Computed values

| crystal | case | functional | remark | result |
|---|---|---|---|---|
| amorphous gallium zinc oxide with an atomic Ga:Zn ratio of 1:1 | O atom (neighbours Ga at 1.79 Å (which has 4 O), Zn at 1.92 Å (4 O), Zn at 2.05 Å (5 O); 2.67 Å from the defect) at interstitial H (charge -1; as H on metal; nearest metals Ga at 1.6 Å, Zn at 1.7 Å, Zn at 2.7 Å, Ga at 2.7 Å and Ga at 3.2 Å) | LAK on r²SCAN geometries | such values missed their lab check; a learned potential made the glass; usually not the lowest form at this charge; includes a lasting rearrangement of the glass; the sign means little, as η is near 1 | ¹⁷O NMR quadrupolar coupling parameter C_Q -3.70 MHz; asymmetry η_Q of the quadrupole coupling tensor 0.98 |
| amorphous gallium zinc oxide with an atomic Ga:Zn ratio of 1:5 | O atom (of a hydroxyl; neighbours Zn at 1.97 Å (which has 4 O), Zn at 1.98 Å (4 O), Zn at 2.46 Å (5 O); H at 0.971 Å; 0.97 Å from the defect) at interstitial H (charge +1; as a hydroxyl; nearest metals Zn at 2.3 Å, Zn at 2.3 Å, Zn at 2.5 Å, Zn at 2.6 Å and Zn at 2.6 Å) | LAK with a full core hole on r²SCAN geometries | such values missed their lab check; a learned potential made the glass | E_onset(with defect) − E_onset(without defect) for the same atom's O K-edge absorption 1.68 eV; change in oxygen K-edge X-ray absorption centroid energy from that of the same atom without the defect 0.87 eV |